## tavorite-type LiAl(PO4)F
DFT (r2SCAN) results
density: 3.11 g/cm³
cohesive energy: 5.57 eV/atom
experiment: density = 3.11 g/cm³ (amblygonite, measured specific gravity, natural mineral)

## AlZrTaO6 [P321, no. 150]
DFT (r2SCAN) results
mean surface energy of the equilibrium shape: 1.53 J/m²
share of the equilibrium shape on its main form of face: 44 %
flatness of the equilibrium shape: 1
elongation of the equilibrium shape: 1.12
sphericity of the equilibrium shape: 0.96
formation energy of a 5 nm particle: -3.223 eV per atom

## GeAs [R-3, no. 148]
DFT (r2SCAN) results
shear modulus: 16 GPa
Young's modulus: 38 GPa

## Sr3Mg3Sb4 [I-43d, no. 220]
DFT (r2SCAN) results
formation energy: -0.76 eV/atom

## RaHfN2 [P4/nmm, no. 129]
hybrid DFT (HSE06) results
calculated least direct gap: 2.26 eV
calculated band gap with spin-orbit coupling: 1.91 eV

## Tl2VO4(AsO4) [I-4, no. 82]
r2SCAN+rVV10 results
density: 7.93 g/cm³
energy above competing phases: -12 meV/atom
cohesive energy: 4.49 eV/atom

## SnSiO4 [I41md, no. 109]
a fit to the RPA's screening (on r2SCAN's bands) results
inverse range of the screening: 1.51 Å⁻¹

## Cd4S3Cl2 [I-4m2, no. 119], (001) face
r2SCAN+rVV10 results
surface energy: 0.12 J/m2

## Y4Hf4N7 [P-3m1]
DFT (r2SCAN) results
shear modulus: 141 GPa
Young's modulus: 343 GPa

## TaO [C2/m, no. 12]
DFT (r2SCAN) results
bulk modulus: 238 GPa

## Sm2Zr2O7 [Fd-3m]
DFT (r2SCAN) results
volume: 13.6 Å³/atom

## kirchhoffite (CsSi2BO6), (100) face
DFT (r2SCAN) results
surface energy: 0.55 J/m2

## La3Si [Cmcm, no. 63]
DFT (r2SCAN) results
volume: 31.7 Å³/atom

## FeCo3Pt2 [Cmmm, no. 65], neutral iron-site vacancy (VFe), Fe-rich conditions
DFT (r2SCAN) results
formation energy: 2.22 eV

## HfGeSi [Cmcm], (001) surface
DFT (r2SCAN) results
surface energy: 1.27 J/m2

## Ta3Ir4Al2Sb3 [P4/mmm, no. 123]
r2SCAN+rVV10 results
largest atomic moment: 0.50 μB
magnetisation: 0.00 T
size of the spin polarisation at Fermi level: 0.00 %
lead of parallel spins over the best other order: -17 meV per magnetic atom

## La4AsN3 [Pmmn]
DFT (r2SCAN) results
formation energy: -1.52 eV/atom

## Ga17As15 [I-43m]
r2SCAN+rVV10 results
shear modulus: 33 GPa
Young's modulus: 85 GPa

## Hf3BN2 [Immm]
DFT (r2SCAN) results
magnetic moment: 0.00 μB/atom

## ScNb2Tc2 [R-3m, no. 166]
DFT (r2SCAN) results
density: 8.46 g/cm³
energy above competing phases: 55 meV/atom
cohesive energy: 6.16 eV/atom
states at Fermi level: 0.51 per eV per atom

## NbMoPt6 [P4/mmm, no. 123]
r2SCAN+rVV10 results
remark: the magnetic order is undecided
magnetic moment: 0.10 μB/atom

## In2S3 [Pbcn, no. 60]
hybrid DFT (HSE06) results
calculated least direct gap: 1.51 eV
experiment: In2S3 (β, I41/amd): smallest direct gap = 2.03 eV (300 K, optical)

## ScIn5Al6O18 [Cm], interstitial H
the study of a defect in DD-RSH-CAM (in r2SCAN's lattice) results
interstitial hydrogen's donor level below the conduction-band bottom, by DD-RSH-CAM: 0.49 eV
defect's acceptor level by DD-RSH-CAM, above the valence-band top: 5.86 eV
defect's deepest level by DD-RSH-CAM, from the nearer band edge: 0.49 eV
formation energy of interstitial H⁺ at the valence-band top, from H2 gas, by DD-RSH-CAM: -3.74 eV

## UNi2P2 [I4/mmm, no. 139], compare: structure
RPBE against the same structure results
energy in RPBE above the lower structure in its try's report: 48 meV per atom

## Hf2ZrTi2Os5Ir5Al5 [P4mm]
DFT (r2SCAN) results
density: 14.49 g/cm³
energy above competing phases: 79 meV/atom
cohesive energy: 6.94 eV/atom
states at Fermi level: 0.22 per eV per atom

## Pt6Ag9F2 [P-31m]
DFT (r2SCAN) results
density: 13.42 g/cm³
energy above competing phases: 67 meV/atom
cohesive energy: 3.91 eV/atom
states at Fermi level: 0.36 per eV per atom

## TaIr [P4/mmm], (201) surface
DFT (r2SCAN) results
surface energy: 2.95 J/m2

## Ba4O3 [R-3m]
r2SCAN+rVV10 results
density: 5.49 g/cm³
energy above competing phases: 45 meV/atom
cohesive energy: 4.86 eV/atom
states at Fermi level: 0.40 per eV per atom

## Pd16AlBi7 [P4/mmm, no. 123]
DFT (r2SCAN) results
formation energy: -0.27 eV/atom

## PrRhS3 [Pnma, no. 62]
DFT (r2SCAN) results
remark: 4f levels left out
calculated least direct gap: 0.86 eV

## Th3Al2C [I4/mmm]
DFT (r2SCAN) results
density: 8.47 g/cm³
energy above competing phases: 352 meV/atom
cohesive energy: 5.48 eV/atom
states at Fermi level: 0.85 per eV per atom

## CsGe2Nb8Te8 [P4/m], no spin
r2SCAN+rVV10 results
volume: 27.5 Å³/atom